DFT results

CaCuN (space group P42/mmc) / r2SCAN / cell volume per atom: 15.1 Å^3/atom
Ag3BiS3 (space group R3c, no. 161) / HSE06 / cell volume per atom: 23.7 Å^3/atom
AgHg2BS4 (space group Pmn2_1, no. 31) / r2SCAN+rVV10 / cell volume per atom: 20.5 Å^3/atom
CuHg2GaS4 (space group I-42m, no. 121) / HSE06 / calculated lowest direct bandgap: 1.03 eV / calculated energy gap including spin-orbit interaction: 1.02 eV
Zr3Al2 (space group P42/mnm) / r2SCAN / K0: 111 GPa
NaIrO3 (space group R-3, no. 148) / r2SCAN / largest local moment: 0.44 μB / magnetization: 0.00 T / FM stabilisation energy against the most favourable competing order: -16 meV per magnetic atom
Zn12As7Te2 (space group C2/m) / r2SCAN / magnetization M: 0.00 μB/atom
CsAlO(TeO3) (space group Cmc2_1, no. 36) / an optimally tuned hybrid (PBE-based) / SR exact-exchange weight from optimal tuning: 34.6 % / spread Ω of the Wannier function used in the optimal tuning: 1.00 Å²